Calculated properties

Within optB88-vdW//rev-vdW-DF2, the Langmuir–Hinshelwood step NH<sub>3</sub>* + Cl* → NH<sub>2</sub>* + HCl* on the (110) surface of Mo precovered with 8.9 Cl per nm² (periodic surface cell of 1.12 square nanometres) (remark: the same calculation in rev-vdW-DF2 missed its lab check on clean surfaces' barriers; the layer rearranges into a higher form than its reference, and a lower one may exist; the barrier may be too high, as the path starts above the reactants' lowest state) is found to have a ΔE‡ from the separately adsorbed reactants of 1.17 eV.
the reaction CH<sub>2</sub>CHCHCH<sub>2</sub>* + O* → CH<sub>2</sub>CHCHCH* + OH* on the Ru(10-15) surface was studied in rev-vdW-DF2 (remark: this method missed its lab check), where its ΔE‡ from the separately adsorbed reactants equals 1.85 eV.